Computed values

According to GGA-PBEsol, BaLa2InN in P4/mmm has a lowest zone-center optical phonon frequency (negative if imaginary) of -28.42 cm^-1.
At the PET-OMAD-S (machine-learned potential) level, PtCuAl2 in Fm-3m shows a G_Hill of 24.63 GPa, a VRH Young's modulus of 70.12 GPa, a C11 of 152.9 GPa, a C12 of 152.1 GPa, a C44 of 80.21 GPa and a ν_VRH of 0.423.
According to r²SCAN, RuPt2Li in P4/mmm (on the lattice of RuPt2Au) has a density of states within about 0.2 eV of the Fermi energy of 0.855 states/eV per atom, an average electron speed at the Fermi level of 4.272 10⁵ m/s, an intraband plasma frequency ωp (isotropic average) of 6.104 eV, a free-carrier plasma energy in the ab plane of 7.131 eV, a ħω_p,c of 3.176 eV and a directionally averaged resistivity–mean free path product of 7.359 10⁻¹⁶ Ω m².
According to HSE, Sn3S5Te in P3m1 (remark: doubtful: it includes the strain energy of another functional's geometry) has a ΔEf of -0.32 eV/atom.